At the SCAN level, V_{Ge} (q = 0) (site 5 of 6) in SnSi5Ge6 (Pm) (24-atom simulation cell) (remark: doubtful: the moment doesn't fit the electron count, so bands are partly filled on this k-mesh) shows a net magnetic moment of the simulation cell (spin only) of 0.505 Bohr magnetons and a maximum atom-resolved spin moment of 0.042 Bohr magnetons.

At the PBE level, Si_{Ga} (site 1 of 2) in AlGa2As3 (P3m1) (sublattice concentration 1/8) (remark: doubtful) shows a net magnetic moment of the simulation cell (spin only) of 0.279 Bohr magnetons and a maximum atom-resolved spin moment of 0.026 Bohr magnetons.

At the r2SCAN level, Cu_{Cd} in Zn2CdS3 (P3m1) (sublattice concentration 1/4) (remark: doubtful: the moment doesn't fit the electron count, so bands are partly filled on this k-mesh) shows a net magnetic moment of the simulation cell (spin only) of 0.776 Bohr magnetons and a maximum atom-resolved spin moment of 0.300 Bohr magnetons.

According to PW91, P substituting for Se (13-fold site) in La4Se3O4 (Amm2) (1 in 9) (remark: doubtful) has a net magnetic moment of the simulation cell (spin only) of 0.333 Bohr magnetons and a maximum atom-resolved spin moment of 0.128 Bohr magnetons.

According to PBE, Y_{i} (q = 0) in YAlO3 (yttrium orthoaluminate) (R32) (40-atom simulation cell) has a net magnetic moment of the simulation cell (spin only) of 1 Bohr magnetons and a maximum atom-resolved spin moment of 0.116 Bohr magnetons.

According to BLYP, Bi_{Cd} in CdCr2S4 (cadmium chromium sulfide) (I41/amd) (sublattice concentration 1/4) (remark: doubtful: the moment doesn't fit the electron count, so bands are partly filled on this k-mesh) has a net magnetic moment of the simulation cell (spin only) of 23.1 Bohr magnetons and a maximum atom-resolved spin moment of 2.730 Bohr magnetons.

According to PBEsol, F substituting for O in CsAuO (I4/mmm) (25% F) has a net magnetic moment of the simulation cell (spin only) of 1 Bohr magnetons and a maximum atom-resolved spin moment of 0.137 Bohr magnetons.

According to AM05, a neutral Si vacancy in SiGe2N4 (P21/m) (28-atom cell) has a net magnetic moment of the simulation cell (spin only) of 4 Bohr magnetons and a maximum atom-resolved spin moment of 0.818 Bohr magnetons.

According to PBEsol, As_{S} in Li4SSe (R-3m) (x_As = 25%) has a net magnetic moment of the simulation cell (spin only) of 0.984 Bohr magnetons and a maximum atom-resolved spin moment of 0.440 Bohr magnetons.

According to revTPSS, Cu_{i} (q = 0) in ZnLi6Cl8 (Fm-3m) (30-atom simulation cell) (remark: doubtful) has a net magnetic moment of the simulation cell (spin only) of 0.111 Bohr magnetons and a maximum atom-resolved spin moment of 0.044 Bohr magnetons.

At the LDA level, Sn_{Ga} (next to 1 As and 3 P) in Ga3PAsSb (P3m1) (sublattice concentration 1/12) (remark: doubtful) shows a net magnetic moment of the simulation cell (spin only) of 0.000 Bohr magnetons and a maximum atom-resolved spin moment of 0.000 Bohr magnetons.

According to r2SCAN+rVV10, V_{Ge} (q = 0) (site 1 of 2) in Ge3SiO8 (C2/m) (48-atom simulation cell) has a net magnetic moment of the simulation cell (spin only) of 4 Bohr magnetons and a maximum atom-resolved spin moment of 0.623 Bohr magnetons.

According to r2SCAN+rVV10, Cl_{S} (site 5 of 5) in TiZr3S5Se3 (P3m1) (x_Cl = 6.67%) (remark: doubtful) has a net magnetic moment of the simulation cell (spin only) of 1 Bohr magnetons and a maximum atom-resolved spin moment of 0.315 Bohr magnetons.

According to PBE, Ba substituting for Lu in LuF3 (P-3m1) (1 in 9) (remark: doubtful) has a net magnetic moment of the simulation cell (spin only) of 0.001 Bohr magnetons and a maximum atom-resolved spin moment of 0.000 Bohr magnetons.

At the r2SCAN level, a neutral O vacancy (site 2 of 3) in Mn5O8 (C2/m) (26-atom cell) (remark: doubtful: the moment doesn't fit the electron count, so bands are partly filled on this k-mesh) shows a net magnetic moment of the simulation cell (spin only) of 0.502 Bohr magnetons and a maximum atom-resolved spin moment of 3.784 Bohr magnetons.

At the PBEsol level, V_{Ti} (q = 0) (site 1 of 2) in Ti3HfO8 (Cmmm) (24-atom simulation cell) shows a net magnetic moment of the simulation cell (spin only) of 3.969 Bohr magnetons and a maximum atom-resolved spin moment of 0.317 Bohr magnetons.